wurtzite BeO [P63mc], Y on Be's site; DD-RSH-CAM; nearest-neighbour Y–O distance, charge state +1 2.03 Å; Y displacement from the ideal lattice site, charge state +1 0.05 Å; nearest-neighbour Y–O distance, charge state 0 2.06 Å; Y displacement from the ideal lattice site, charge state 0 0.16 Å; nearest-neighbour Y–O distance, charge state -1 2.03 Å; Y displacement from the ideal lattice site, charge state -1 0.42 Å
alpha-quartz GeO2 [P3121], Y on Ge's site; r²SCAN; nearest-neighbour Y–O distance, charge state -1 2.12 Å; Y displacement from the ideal lattice site, charge state -1 0.27 Å
HfZrO4 [P2_1], Y(Hf), an ordered alloy; r²SCAN; nearest-neighbour Y–O distance, charge state 0 2.16 Å; Y displacement from the ideal lattice site, charge state 0 0.03 Å